Relaxed structures from a DFT study of an O vacancy holding one H in amorphous In-Ta oxide (In:Ta = 5:1)

They can include metastable forms and reference structures, such as a clean host or a free molecule. Learned potentials proposed many of the starting structures, and made any amorphous part.

A periodic cell (HIn50O99Ta10, charge +1), relaxed in r2SCAN:
160
Lattice="12.8012 0 0 0 12.8012 0 0 0 12.8012" pbc="T T T"
O 4.686 1.079 0.06
In 11.935 4.613 0.109
In 8.306 4.414 0.285
O 5.403 6.99 0.297
O 10.943 6.415 0.429
O 10.605 9.235 0.46
In 8.603 0.446 0.625
O 7.526 2.303 0.644
In 4.653 5 0.654
O 0.833 6.037 0.719
In 12.372 7.886 0.807
O 10.33 1.633 0.873
In 0.943 1.156 0.973
O 7.247 9.534 1.131
In 7.176 7.299 1.497
O 9.949 4.174 1.592
O 1.092 9.122 1.656
O 4.001 9.236 1.676
Ta 2.3 10.58 1.66
Ta 5.749 10.966 1.767
O 7.068 12.265 1.813
O 3.969 11.842 1.89
O 0.999 11.93 1.91
In 4.12 1.287 2.02
O 4.781 3.39 2.023
O 7.196 5.024 2.081
In 9.353 9.829 2.144
O 9.746 11.936 2.102
O 12.46 3.927 2.187
O 3.518 5.788 2.312
O 2.199 1.964 2.438
O 12.224 1.288 2.547
Ta 10.578 2.683 2.47
In 6.873 2.902 2.681
In 1.098 5.711 2.68
O 8.908 7.85 2.659
O 12.212 7.218 2.866
In 11.789 12.071 2.91
O 8.886 1.93 3.139
In 3.966 7.661 3.142
O 5.759 1.254 3.279
O 6.191 7.396 3.343
O 5.838 10.355 3.499
O 11.625 10.099 3.592
In 0.649 2.741 3.738
In 3.865 4.224 3.77
In 10.401 6.884 3.792
In 0.497 8.786 3.848
O 2.254 10.199 3.77
In 8.509 12.612 3.814
O 1.945 7.223 3.966
O 8.616 10.396 4.135
In 7.19 5.673 4.191
H 1.845 11.018 4.155
O 11.254 2.882 4.342
O 1.739 4.49 4.267
O 9.216 5.27 4.309
O 6.244 3.836 4.575
In 7.095 8.957 4.667
O 10.563 12.456 4.785
O 4.4 8.59 4.921
O 3.885 12.538 4.907
In 5.305 1.178 5.285
O 4.529 5.542 5.347
In 4.389 10.603 5.314
O 7.298 0.277 5.412
O 3.936 2.913 5.449
O 11.793 5.782 5.411
O 10.139 8.268 5.418
In 10.423 10.339 5.424
O 0.697 1.89 5.639
In 1.754 12.687 5.56
In 10.343 4.326 5.754
In 1.205 6.118 5.834
O 7.351 7.125 5.82
In 11.417 1.269 5.882
O 0.165 8.163 5.867
O 6.263 10.102 6.232
In 4.559 7.357 6.502
O 9.902 2.527 6.565
Ta 5.364 4.179 6.562
O 2.726 10.708 6.727
O 7.378 4.387 6.873
In 11.182 7.229 6.884
In 2.258 2.806 7.004
O 2.533 7.25 7.045
In 7.26 11.737 7.001
O 5.938 2.221 7.074
In 1.382 9.215 7.134
O 9.112 10.614 7.14
O 1.043 4.495 7.171
O 2.627 0.805 7.262
O 9.568 5.74 7.425
O 12.397 10.543 7.401
In 8.093 2.426 7.46
O 5.741 5.931 7.564
Ta 7.691 6.291 7.606
O 11.687 0.326 7.668
O 3.947 3.962 7.817
O 5.311 11.955 8.076
O 7.976 8.175 8.223
O 4.552 8.615 8.163
O 7.788 0.538 8.261
O 12.6 6.466 8.315
O 10.733 8.687 8.428
In 3.143 11.925 8.415
Ta 9.105 9.566 8.767
Ta 12.095 11.747 8.793
In 5.527 1.1 9.005
O 11.363 4.104 8.998
Ta 0.388 4.708 9.074
O 1.396 8.702 9.131
O 1.474 3.005 9.216
O 8.7 3.311 9.22
In 3.2 7.434 9.213
In 5.502 10.025 9.214
O 1.18 11.96 9.29
O 7.896 5.853 9.526
O 7.509 10.688 9.482
O 10.199 11.39 9.549
O 2.107 5.676 9.612
Ta 9.715 4.753 9.748
In 12.204 7.938 9.793
O 3.583 0.642 9.9
O 5.34 2.907 10.017
In 3.832 4.305 9.964
O 4.718 6.183 10.028
In 8.444 12.683 10.106
O 12.154 0.735 10.229
In 1.484 1.178 10.181
O 10.511 6.595 10.166
O 3.674 10.679 10.162
O 12.322 10.257 10.443
O 6.549 0.489 10.805
O 9.212 9.17 10.82
O 6.084 8.666 10.912
In 1.598 9.821 10.888
O 0.115 4.983 11.003
In 6.429 6.406 11.061
O 9.487 1.24 11.282
O 2.921 8.034 11.323
O 9.829 4.295 11.569
O 0.325 7.993 11.639
In 1.809 6.189 11.722
In 10.7 10.684 11.705
In 3.875 12.327 11.719
Ta 11.277 1.193 11.834
In 7.381 10.046 11.791
In 6.068 2.279 11.864
In 9.817 7.447 11.91
O 3.22 4.622 12.007
O 1.943 0.574 12.104
O 8.72 11.596 12.084
O 6.342 4.437 12.162
In 4.479 8.772 12.401
O 12.514 2.518 12.471
O 8.043 6.601 12.49
O 5.385 10.787 12.549
O 2.503 10.668 12.581
O 11.617 12.354 12.644

A periodic cell (HIn50O99Ta10, charge +1), relaxed in HSE06:
160
Lattice="12.8012 0 0 0 12.8012 0 0 0 12.8012" pbc="T T T"
O 4.687 1.061 0.053
In 11.959 4.61 0.128
In 8.303 4.401 0.278
O 5.422 6.989 0.301
O 10.971 6.41 0.408
O 10.596 9.228 0.445
In 8.576 0.429 0.622
O 7.508 2.291 0.641
In 4.655 5.014 0.658
O 0.85 6.044 0.735
In 12.373 7.884 0.808
O 10.304 1.574 0.873
In 0.921 1.135 0.974
O 7.244 9.531 1.116
O 9.97 4.126 1.545
In 7.188 7.289 1.492
O 1.076 9.129 1.656
O 3.98 9.231 1.67
Ta 2.281 10.577 1.66
Ta 5.72 10.974 1.759
O 7.054 12.255 1.818
O 3.952 11.844 1.891
O 0.979 11.919 1.911
In 4.103 1.309 1.997
O 4.761 3.409 2.022
O 7.226 5.009 2.08
In 9.285 9.826 2.095
O 9.74 11.902 2.115
O 12.469 3.922 2.189
O 3.554 5.812 2.33
O 2.178 1.938 2.423
O 12.206 1.271 2.54
Ta 10.57 2.647 2.453
O 8.943 7.839 2.6
In 6.856 2.909 2.672
In 1.097 5.725 2.692
O 12.216 7.228 2.873
In 11.781 12.062 2.938
O 8.875 1.921 3.119
In 3.973 7.677 3.153
O 5.72 1.287 3.271
O 6.214 7.39 3.336
O 5.812 10.34 3.474
In 0.643 2.745 3.725
O 11.673 10.123 3.663
In 3.875 4.248 3.78
In 10.404 6.912 3.789
O 2.248 10.191 3.762
In 8.507 12.6 3.807
In 0.5 8.781 3.873
O 1.95 7.226 3.972
O 8.585 10.36 4.111
O 1.745 4.491 4.246
In 7.221 5.679 4.183
H 1.859 11.008 4.154
O 11.232 2.865 4.316
O 9.242 5.295 4.3
O 6.245 3.873 4.56
In 7.034 8.96 4.672
O 10.532 12.457 4.785
O 4.445 8.583 4.932
O 3.895 12.529 4.953
In 5.304 1.174 5.277
In 4.379 10.6 5.344
O 7.276 0.24 5.381
O 3.955 2.922 5.448
O 4.506 5.537 5.373
O 11.811 5.778 5.431
O 10.178 8.259 5.417
In 10.358 10.326 5.385
In 1.73 12.708 5.55
O 0.675 1.928 5.63
In 10.362 4.328 5.724
In 1.217 6.124 5.849
O 7.37 7.128 5.808
In 11.41 1.264 5.886
O 0.196 8.155 5.889
O 6.257 10.129 6.227
O 9.905 2.543 6.543
In 4.546 7.35 6.52
Ta 5.368 4.177 6.556
O 2.763 10.671 6.773
O 7.376 4.387 6.866
In 11.2 7.224 6.891
In 2.261 2.817 7.007
In 7.259 11.747 7.003
O 5.956 2.216 7.062
O 2.54 7.253 7.063
O 9.107 10.607 7.136
O 1.074 4.513 7.187
In 1.392 9.212 7.166
O 2.598 0.818 7.253
O 9.57 5.743 7.416
In 8.109 2.436 7.462
O 5.754 5.934 7.545
O 12.466 10.532 7.476
Ta 7.699 6.293 7.588
O 11.67 0.288 7.65
O 3.97 3.948 7.824
O 5.313 11.97 8.094
O 7.814 0.54 8.242
O 7.999 8.17 8.207
O 4.581 8.591 8.192
O 12.609 6.471 8.333
O 10.737 8.686 8.427
In 3.133 11.948 8.412
Ta 9.11 9.562 8.764
Ta 12.107 11.752 8.812
In 5.522 1.11 9.009
O 11.38 4.129 9.014
Ta 0.4 4.714 9.088
O 1.451 3.006 9.214
O 8.721 3.335 9.194
In 3.212 7.438 9.235
O 1.415 8.692 9.157
In 5.484 10.041 9.222
O 1.183 12.007 9.299
O 7.899 5.867 9.511
O 7.503 10.677 9.472
O 2.124 5.677 9.628
O 10.197 11.375 9.553
Ta 9.716 4.776 9.734
In 12.208 7.945 9.794
O 3.577 0.647 9.898
O 5.316 2.897 10.038
In 3.858 4.329 9.968
O 4.741 6.193 10.03
In 8.443 12.677 10.09
O 12.145 0.752 10.225
In 1.476 1.192 10.182
O 10.518 6.611 10.17
O 3.667 10.696 10.164
O 12.333 10.259 10.454
O 6.569 0.517 10.781
O 9.206 9.162 10.817
O 6.08 8.675 10.921
In 1.596 9.795 10.913
O 0.137 4.973 11.02
In 6.445 6.404 11.061
O 9.482 1.227 11.264
O 2.932 8.03 11.346
O 9.784 4.323 11.544
O 0.324 7.99 11.642
In 1.81 6.188 11.731
In 10.692 10.671 11.694
In 3.837 12.331 11.714
Ta 11.259 1.179 11.828
In 7.378 10.042 11.783
In 6.061 2.272 11.865
In 9.819 7.437 11.913
O 3.241 4.654 12.006
O 1.935 0.607 12.104
O 8.704 11.591 12.081
O 6.341 4.435 12.171
In 4.494 8.758 12.411
O 12.475 2.502 12.496
O 8.046 6.603 12.487
O 2.477 10.685 12.584
O 5.372 10.776 12.557
O 11.604 12.338 12.609

A periodic cell (HIn50O99Ta10, charge +1), relaxed in r2SCAN:
160
Lattice="12.8012 0 0 0 12.8012 0 0 0 12.8012" pbc="T T T"
O 4.621 1.102 0.053
In 11.937 4.621 0.124
In 8.303 4.403 0.274
O 5.407 6.989 0.264
O 10.956 6.425 0.441
O 10.601 9.24 0.452
In 8.56 0.436 0.623
In 4.652 5.011 0.648
O 7.506 2.298 0.654
O 0.834 6.052 0.723
In 12.371 7.908 0.842
O 10.301 1.628 0.871
In 0.922 1.119 1.006
O 7.246 9.524 1.109
In 7.177 7.289 1.474
O 9.963 4.164 1.568
O 1.087 9.13 1.668
O 4.107 9.24 1.669
Ta 5.723 10.951 1.744
Ta 2.311 10.583 1.835
O 7.053 12.26 1.83
O 0.973 11.929 1.945
O 3.985 11.865 1.859
In 4.123 1.293 2.039
O 4.772 3.405 2.023
O 7.218 5.021 2.073
In 9.282 9.821 2.096
O 9.719 11.92 2.094
O 12.466 3.933 2.188
O 3.514 5.818 2.305
O 2.186 1.944 2.447
Ta 10.567 2.685 2.486
O 12.186 1.286 2.555
O 8.953 7.817 2.579
In 6.862 2.923 2.691
In 1.106 5.74 2.691
O 12.256 7.25 2.902
In 11.756 12.055 2.926
O 8.88 1.943 3.142
In 3.952 7.697 3.147
O 5.761 1.278 3.303
O 6.208 7.387 3.319
O 5.789 10.383 3.493
O 11.626 10.093 3.628
In 0.652 2.751 3.737
O 2.434 10.127 3.715
In 3.877 4.259 3.769
In 10.424 6.894 3.765
In 8.422 12.612 3.782
In 0.571 8.856 3.887
O 1.964 7.227 4.009
O 8.511 10.364 4.088
In 7.229 5.695 4.18
O 11.255 2.904 4.34
O 1.742 4.495 4.262
O 9.248 5.278 4.309
O 6.239 3.889 4.563
In 6.952 8.96 4.694
O 3.827 12.544 4.746
O 10.479 12.446 4.761
O 4.514 8.539 4.94
In 4.261 10.579 5.177
In 5.233 1.146 5.304
In 10.266 10.312 5.326
O 7.259 0.282 5.416
O 3.947 2.925 5.426
O 4.494 5.535 5.383
O 11.819 5.795 5.423
O 10.116 8.243 5.409
In 1.772 12.597 5.445
O 0.694 1.846 5.619
In 11.405 1.245 5.833
In 10.366 4.339 5.772
In 1.209 6.106 5.834
O 7.322 7.129 5.836
O 0.192 8.208 5.901
O 6.165 10.162 6.226
In 4.576 7.329 6.544
O 9.931 2.526 6.568
Ta 5.37 4.167 6.556
O 2.724 10.723 6.715
H 12.732 11.19 6.688
O 7.403 4.38 6.85
In 11.203 7.264 6.873
In 2.266 2.769 6.971
In 7.22 11.74 7.005
O 2.803 0.796 7.109
O 5.943 2.219 7.059
O 2.545 7.212 7.073
O 9.092 10.618 7.132
O 1.053 4.469 7.164
In 1.503 9.142 7.177
In 8.101 2.406 7.428
O 9.591 5.742 7.424
O 12.566 10.612 7.459
O 11.576 0.211 7.596
O 5.757 5.897 7.587
Ta 7.707 6.267 7.597
O 3.946 3.934 7.81
O 5.303 11.97 8.128
O 8.032 8.16 8.214
O 4.525 8.61 8.184
O 7.778 0.537 8.264
O 12.615 6.459 8.296
O 10.796 8.754 8.423
In 3.127 11.979 8.405
Ta 9.115 9.569 8.757
In 5.528 1.111 9.021
O 11.374 4.105 8.996
Ta 12.069 11.944 8.984
Ta 0.396 4.704 9.056
O 1.458 2.988 9.193
O 8.72 3.31 9.186
O 1.393 8.701 9.184
In 5.462 10.051 9.217
O 1.172 12.193 9.225
In 3.207 7.426 9.264
O 7.9 5.848 9.519
O 7.51 10.672 9.472
O 2.114 5.655 9.614
O 10.187 11.435 9.598
Ta 9.718 4.75 9.738
In 12.214 7.909 9.784
O 3.59 0.663 9.937
In 3.857 4.298 9.943
O 5.377 2.922 10.011
O 4.728 6.173 10.025
O 3.601 10.682 10.14
In 8.416 12.686 10.117
O 12.084 0.761 10.214
O 10.513 6.603 10.153
In 1.527 1.259 10.269
O 12.375 10.394 10.439
O 6.546 0.496 10.829
O 9.227 9.17 10.809
O 6.047 8.677 10.898
O 0.116 4.984 11.002
In 1.591 9.773 11.003
In 6.429 6.415 11.063
O 9.457 1.259 11.286
O 2.903 7.969 11.36
O 9.831 4.291 11.559
In 1.816 6.133 11.736
O 0.266 8.05 11.652
In 10.697 10.678 11.714
In 7.372 10.04 11.765
In 3.831 12.282 11.758
Ta 11.226 1.218 11.889
In 6.034 2.277 11.881
In 9.833 7.447 11.911
O 3.232 4.575 11.996
O 1.883 0.505 12.127
O 8.711 11.589 12.088
O 6.34 4.435 12.163
In 4.444 8.8 12.409
O 12.513 2.514 12.472
O 8.054 6.597 12.468
O 5.415 10.815 12.517
O 11.607 12.369 12.634
O 2.6 10.581 12.65

A periodic cell (HIn50O99Ta10, charge +1), relaxed in HSE06:
160
Lattice="12.8012 0 0 0 12.8012 0 0 0 12.8012" pbc="T T T"
O 4.635 1.08 0.041
In 11.965 4.622 0.144
In 8.301 4.395 0.272
O 5.424 6.99 0.268
O 10.981 6.42 0.419
O 10.59 9.234 0.441
In 8.532 0.417 0.627
O 7.491 2.286 0.648
In 4.654 5.026 0.653
O 0.855 6.072 0.736
In 12.371 7.907 0.839
O 10.27 1.564 0.864
In 0.903 1.099 0.999
O 7.242 9.523 1.096
O 9.99 4.114 1.525
In 7.184 7.291 1.477
O 1.066 9.144 1.668
O 4.083 9.237 1.653
Ta 5.7 10.957 1.742
Ta 2.294 10.58 1.832
O 7.051 12.242 1.841
O 0.96 11.924 1.949
O 3.974 11.867 1.868
In 4.102 1.318 2.002
O 4.75 3.426 2.022
O 7.245 5.006 2.074
In 9.244 9.823 2.069
O 9.732 11.888 2.12
O 12.497 3.948 2.189
O 3.553 5.84 2.323
O 2.166 1.922 2.426
O 12.169 1.276 2.538
Ta 10.552 2.641 2.468
O 8.972 7.824 2.553
In 6.84 2.927 2.675
In 1.088 5.747 2.703
O 12.248 7.263 2.904
In 11.771 12.051 2.975
O 8.869 1.926 3.117
In 3.95 7.713 3.15
O 5.72 1.303 3.276
O 6.23 7.384 3.321
O 5.77 10.352 3.47
In 0.648 2.759 3.716
O 2.433 10.117 3.702
O 11.679 10.118 3.712
In 3.879 4.279 3.778
In 10.421 6.929 3.773
In 8.447 12.591 3.785
In 0.578 8.85 3.904
O 1.957 7.222 4.007
O 8.51 10.339 4.085
O 1.751 4.497 4.247
In 7.245 5.695 4.175
O 11.227 2.891 4.306
O 9.263 5.311 4.305
O 6.245 3.906 4.551
In 6.933 8.96 4.695
O 3.843 12.538 4.829
O 10.473 12.451 4.778
O 4.515 8.529 4.947
In 4.253 10.571 5.191
In 5.254 1.153 5.277
In 10.248 10.304 5.328
O 7.246 0.247 5.38
O 3.963 2.927 5.426
O 4.487 5.526 5.401
O 11.831 5.788 5.445
O 10.154 8.242 5.421
In 1.75 12.611 5.441
O 0.671 1.903 5.605
In 10.374 4.34 5.738
In 11.416 1.249 5.847
In 1.218 6.109 5.846
O 7.339 7.129 5.829
O 0.216 8.194 5.917
O 6.162 10.176 6.206
O 9.932 2.537 6.542
Ta 5.372 4.16 6.551
In 4.565 7.323 6.553
O 2.746 10.687 6.746
H 12.728 11.187 6.703
O 7.397 4.377 6.847
In 11.217 7.25 6.885
O 5.958 2.209 7.046
In 2.264 2.783 6.968
In 7.214 11.743 6.995
O 2.702 0.8 7.14
O 2.551 7.218 7.085
O 9.083 10.609 7.134
O 1.081 4.489 7.186
In 1.501 9.139 7.197
In 8.117 2.414 7.433
O 9.588 5.739 7.418
O 12.581 10.614 7.475
O 11.595 0.205 7.605
O 5.764 5.899 7.568
Ta 7.709 6.266 7.583
O 3.966 3.921 7.815
O 5.305 11.977 8.134
O 7.799 0.533 8.238
O 8.046 8.155 8.205
O 4.555 8.587 8.204
O 12.62 6.464 8.32
O 10.792 8.748 8.425
In 3.122 11.981 8.397
Ta 9.113 9.561 8.758
In 5.524 1.112 9.022
O 11.39 4.127 9.021
Ta 12.075 11.94 8.993
Ta 0.408 4.709 9.077
O 1.442 2.994 9.206
O 8.737 3.332 9.16
O 1.403 8.699 9.198
In 5.452 10.057 9.222
O 1.174 12.174 9.248
In 3.215 7.434 9.279
O 7.899 5.861 9.507
O 7.504 10.662 9.468
O 2.128 5.662 9.629
O 10.187 11.429 9.594
Ta 9.715 4.772 9.726
In 12.213 7.916 9.79
O 3.587 0.648 9.929
In 3.878 4.325 9.946
O 5.34 2.905 10.028
O 4.747 6.187 10.028
O 3.608 10.688 10.141
In 8.42 12.683 10.095
O 12.094 0.757 10.215
In 1.529 1.252 10.243
O 10.514 6.618 10.158
O 12.367 10.385 10.437
O 6.57 0.526 10.8
O 9.222 9.168 10.809
O 6.048 8.687 10.909
O 0.139 4.982 11.023
In 1.585 9.766 11.01
In 6.442 6.413 11.068
O 9.467 1.251 11.249
O 2.909 7.976 11.373
O 9.776 4.323 11.536
In 1.823 6.141 11.745
O 0.265 8.059 11.651
In 10.688 10.667 11.706
In 7.368 10.043 11.762
In 3.801 12.282 11.753
Ta 11.212 1.2 11.88
In 6.033 2.274 11.876
In 9.832 7.438 11.915
O 3.253 4.613 11.996
O 1.886 0.558 12.119
O 8.698 11.592 12.084
O 6.34 4.433 12.172
In 4.461 8.787 12.41
O 12.465 2.503 12.498
O 8.054 6.604 12.474
O 5.402 10.808 12.527
O 2.563 10.613 12.647
O 11.598 12.351 12.601

A periodic cell (HIn50O99Ta10, charge +1), relaxed in r2SCAN:
160
Lattice="12.8012 0 0 0 12.8012 0 0 0 12.8012" pbc="T T T"
O 4.655 1.137 0.117
O 11.7 12.141 0.079
O 5.414 6.947 0.278
In 8.366 4.366 0.355
O 11.141 6.481 0.454
In 8.563 0.335 0.633
O 10.497 9.275 0.563
O 7.618 2.269 0.716
In 1.374 2.546 0.734
In 4.797 4.953 0.708
O 0.876 4.591 0.83
O 1.523 7.2 0.816
In 12.412 8.113 0.877
O 10.418 1.38 1.011
O 7.178 9.489 1.1
In 7.175 7.275 1.481
O 10.208 4.037 1.565
O 4.087 9.252 1.658
O 0.728 9.676 1.749
Ta 5.663 10.879 1.731
O 6.939 12.235 1.778
Ta 2.17 10.897 1.918
O 3.982 11.916 1.881
In 4.229 1.266 2.127
O 12.54 2.424 2.127
O 4.951 3.376 2.064
O 7.306 4.99 2.095
In 9.149 9.789 2.126
O 9.543 11.854 2.145
O 1.094 12.345 2.225
O 3.607 5.755 2.337
In 11.742 11.994 2.316
Ta 10.612 2.501 2.541
In 1.323 5.939 2.459
O 2.49 2.361 2.624
O 8.952 7.747 2.568
In 6.947 2.88 2.798
O 12.31 7.294 2.888
In 3.984 7.7 3.107
O 8.879 1.865 3.243
O 6.213 7.36 3.331
H 11.41 0.651 3.35
O 5.814 1.261 3.445
O 5.746 10.36 3.508
In 3.782 4.146 3.736
In 10.476 6.9 3.743
O 11.713 10.347 3.717
O 2.367 10.274 3.785
In 0.766 2.647 3.917
In 0.549 8.954 3.891
In 8.301 12.546 3.867
O 2.009 7.325 3.968
O 1.582 4.573 4.147
O 8.449 10.271 4.119
In 7.305 5.71 4.171
O 9.315 5.252 4.255
O 11.417 2.908 4.381
O 6.3 3.923 4.626
O 3.799 12.515 4.72
In 6.921 8.927 4.755
O 4.514 8.493 4.949
In 4.253 10.528 5.142
O 9.998 12.381 5.149
In 10.29 10.338 5.335
In 5.19 1.107 5.439
O 0.581 1.208 5.431
O 4.416 5.49 5.393
O 11.81 5.808 5.424
O 10.169 8.263 5.361
O 7.095 0.144 5.513
O 3.942 2.929 5.457
In 1.173 6.118 5.739
In 1.996 12.586 5.737
In 11.181 1.109 5.795
In 10.385 4.34 5.759
O 7.476 7.107 5.822
O 0.175 8.214 5.865
O 6.096 10.113 6.288
O 9.788 2.537 6.406
Ta 5.438 4.212 6.535
In 4.418 7.294 6.561
O 2.617 10.782 6.703
O 7.419 4.387 6.915
In 11.195 7.287 6.859
O 3.178 0.87 7.138
O 5.949 2.243 7.111
O 1.085 4.353 7.072
O 2.414 7.213 7.097
In 7.254 11.627 7.097
In 2.5 2.81 7.172
O 9.073 10.473 7.187
In 1.294 9.204 7.265
O 12.507 10.705 7.332
In 8.078 2.353 7.444
O 9.64 5.702 7.496
O 5.776 5.983 7.535
Ta 7.733 6.286 7.609
O 11.354 0.448 7.731
O 4.065 4.008 7.886
O 12.662 6.346 8.17
O 4.392 8.598 8.208
O 5.307 11.898 8.243
O 7.772 0.484 8.326
O 8.056 8.097 8.303
O 10.868 8.636 8.507
In 3.18 11.936 8.516
Ta 12.136 11.905 8.725
O 1.184 12.56 8.709
Ta 9.212 9.508 8.832
Ta 0.497 4.687 8.983
In 5.617 1.018 9.127
O 1.498 2.97 9.196
O 8.803 3.216 9.177
O 11.478 4.107 9.165
O 1.251 8.592 9.248
In 3.114 7.388 9.318
In 5.453 9.946 9.267
O 7.878 5.74 9.525
O 7.51 10.61 9.491
O 10.257 11.287 9.572
Ta 9.71 4.715 9.713
O 2.197 5.51 9.655
In 12.249 7.525 9.896
In 3.994 4.298 10.022
O 3.578 0.583 10.059
O 5.401 2.828 10.083
O 4.736 6.212 10.121
In 8.566 12.628 10.138
O 10.412 6.551 10.233
O 3.496 10.597 10.16
O 12.179 0.661 10.329
In 1.479 1.21 10.269
O 12.681 10.899 10.397
O 6.712 0.497 10.916
O 0.099 5.494 10.928
O 9.244 9.142 10.861
O 6.04 8.651 10.954
In 1.542 9.797 11.034
In 6.503 6.414 11.081
O 9.656 1.151 11.361
O 2.77 7.977 11.364
O 9.773 4.295 11.572
O 12.431 8.669 11.623
In 10.963 10.517 11.646
In 7.375 10.07 11.759
In 3.751 12.334 11.915
Ta 11.392 1.043 11.981
In 6.126 2.244 11.955
In 1.887 5.947 12.019
In 9.875 7.506 12.029
O 3.319 4.413 12.093
O 8.783 11.541 12.072
O 12.332 2.675 12.185
O 6.42 4.405 12.174
O 1.853 0.999 12.281
In 4.377 8.724 12.427
O 8.106 6.574 12.515
O 5.326 10.786 12.501
In 11.723 4.636 12.623
O 2.421 10.816 12.713

A periodic cell (HIn50O99Ta10, charge +1), relaxed in HSE06:
160
Lattice="12.8012 0 0 0 12.8012 0 0 0 12.8012" pbc="T T T"
O 4.667 1.127 0.12
O 11.66 12.137 0.082
In 8.364 4.358 0.348
O 5.429 6.945 0.284
O 11.144 6.474 0.432
In 8.536 0.324 0.642
O 10.492 9.266 0.555
O 7.602 2.262 0.711
In 1.33 2.527 0.749
In 4.799 4.966 0.717
O 0.871 4.569 0.833
O 1.501 7.164 0.808
In 12.41 8.095 0.872
O 10.38 1.369 1
O 7.173 9.485 1.093
In 7.18 7.276 1.483
O 10.194 4.013 1.561
O 4.074 9.239 1.648
O 0.753 9.63 1.746
Ta 5.644 10.879 1.727
O 6.919 12.222 1.776
Ta 2.165 10.874 1.911
O 3.97 11.916 1.892
In 4.215 1.283 2.11
O 12.519 2.397 2.135
O 4.932 3.402 2.078
O 7.325 4.981 2.095
In 9.13 9.782 2.108
O 9.523 11.838 2.146
O 1.066 12.297 2.207
In 11.725 11.981 2.321
O 3.61 5.768 2.351
Ta 10.592 2.482 2.531
In 1.326 5.927 2.454
O 2.469 2.337 2.612
O 8.96 7.749 2.555
In 6.935 2.89 2.788
O 12.303 7.285 2.885
In 3.979 7.707 3.115
O 8.862 1.858 3.235
H 11.37 0.643 3.32
O 6.224 7.358 3.333
O 5.789 1.29 3.423
O 5.728 10.336 3.492
In 3.769 4.157 3.747
In 10.476 6.92 3.744
O 11.712 10.336 3.708
O 2.372 10.263 3.772
In 0.749 2.636 3.908
In 0.546 8.944 3.884
In 8.334 12.537 3.872
O 1.998 7.31 3.961
O 1.576 4.556 4.137
O 8.447 10.252 4.111
In 7.326 5.719 4.163
O 9.334 5.278 4.265
O 11.396 2.889 4.371
O 6.336 3.938 4.629
In 6.905 8.93 4.752
O 3.821 12.52 4.786
O 4.505 8.487 4.954
In 4.243 10.525 5.138
O 10.023 12.368 5.141
In 10.272 10.326 5.313
In 5.227 1.123 5.412
O 0.554 1.161 5.367
O 4.421 5.481 5.394
O 10.205 8.264 5.363
O 7.098 0.117 5.482
O 3.968 2.934 5.461
O 11.822 5.801 5.451
In 10.393 4.337 5.744
In 1.175 6.127 5.738
In 11.178 1.104 5.811
O 7.501 7.115 5.811
In 2.011 12.619 5.763
O 0.192 8.225 5.865
O 6.089 10.129 6.264
O 9.798 2.545 6.418
Ta 5.463 4.214 6.519
In 4.411 7.287 6.563
O 2.607 10.799 6.706
O 7.427 4.391 6.931
In 11.211 7.287 6.862
O 5.973 2.242 7.092
O 1.115 4.376 7.085
O 2.417 7.223 7.089
In 7.24 11.632 7.089
O 3.112 0.904 7.184
In 2.538 2.858 7.201
O 9.058 10.478 7.187
In 1.303 9.21 7.27
O 12.529 10.691 7.396
In 8.095 2.367 7.469
O 9.642 5.712 7.493
O 5.796 5.996 7.497
Ta 7.747 6.299 7.597
O 11.403 0.436 7.726
O 4.111 4.022 7.891
O 12.67 6.363 8.187
O 4.411 8.583 8.214
O 5.304 11.904 8.25
O 7.772 0.485 8.316
O 8.064 8.102 8.296
O 10.852 8.633 8.502
In 3.179 11.939 8.526
Ta 9.208 9.517 8.828
Ta 12.144 11.901 8.757
O 1.192 12.531 8.775
Ta 0.507 4.704 8.992
In 5.612 1.017 9.133
O 1.489 2.984 9.209
O 8.819 3.241 9.181
O 11.487 4.135 9.161
O 1.264 8.598 9.249
In 3.121 7.402 9.329
In 5.441 9.946 9.275
O 7.891 5.761 9.518
O 7.497 10.6 9.494
O 10.246 11.287 9.573
Ta 9.719 4.738 9.708
O 2.217 5.522 9.651
In 12.25 7.548 9.89
In 4.026 4.335 10.024
O 3.58 0.564 10.075
O 5.365 2.813 10.096
O 4.767 6.235 10.105
O 3.496 10.584 10.144
In 8.55 12.619 10.133
O 10.43 6.562 10.24
O 12.188 0.657 10.349
In 1.483 1.223 10.269
O 12.662 10.88 10.426
O 6.714 0.522 10.897
O 0.121 5.479 10.926
O 9.25 9.147 10.862
O 6.041 8.659 10.965
In 1.545 9.798 11.032
In 6.517 6.415 11.085
O 9.651 1.139 11.334
O 2.782 7.984 11.372
O 9.769 4.32 11.566
O 12.446 8.651 11.626
In 10.957 10.506 11.653
In 7.373 10.064 11.761
In 3.74 12.341 11.926
Ta 11.365 1.034 11.979
In 6.119 2.244 11.951
In 1.888 5.944 12.015
In 9.872 7.501 12.024
O 3.353 4.472 12.082
O 8.748 11.551 12.071
O 12.291 2.664 12.205
O 6.421 4.403 12.181
O 1.866 1.04 12.272
In 4.392 8.711 12.429
O 8.106 6.582 12.517
O 5.313 10.78 12.509
In 11.727 4.636 12.612
O 2.413 10.834 12.705
